Calculated properties

When a single Cu adatom on fcc Co(100) is calculated with RPBE (remark: the same calculation in r2SCAN+rVV10 missed its lab check on barriers), the activation energy for adatom hopping along the easiest direction is 0.389 eV.
When a single Mo adatom on the Ru(0001) surface alloy with 25 at.% Ni in the outermost layer is calculated with DFT (PBEsol) (remark: not checked against measurements; the added element's arrangement is assumed), the activation energy for adatom hopping along the easiest direction is 0.781 eV.
We ran RPBE on a single Cu adatom on Ta(110) under 3% of biaxial compression (remark: not checked against measurements) and found that its activation energy for adatom hopping along the easiest direction is 0.271 eV.
We ran RPBE on a single Mo adatom on the Cu(100) surface alloy with 25 at.% Ir in the outermost layer (remark: not checked against measurements; the adatom is metastable, as it's lower once it enters or rearranges the surface; functionals disagree on its spin; the added element's arrangement is assumed) and found that its activation energy for adatom hopping along the easiest direction is 0.969 eV and its barrier for replacement of a surface-layer atom by the adatom (exchange process) is 0.254 eV.
We ran DFT (PBEsol) on a single Ru adatom on the W(110) surface alloy with 25 at.% Ir in the outermost layer (remark: not checked against measurements; the added element's arrangement is assumed) and found that its activation energy for adatom hopping along the easiest direction is 1.017 eV.
When a single Cu adatom on the Mo(110) surface alloy with 25 at.% Bi in the outermost layer is calculated with r²SCAN+rVV10 (remark: not checked against measurements; the added element's arrangement is assumed), the activation energy for adatom hopping along the easiest direction is 0.773 eV and the barrier for replacement of a surface-layer atom by the adatom (exchange process) is 1.194 eV.
We ran DFT (PBEsol) on an isolated Cu adatom on 2 ML of pseudomorphic Cu on Ir(111) (remark: not checked against measurements; the added element's arrangement is assumed) and found that its activation energy for adatom hopping along the easiest direction is 0.046 eV and its barrier for replacement of a surface-layer atom by the adatom (exchange process) is 0.426 eV.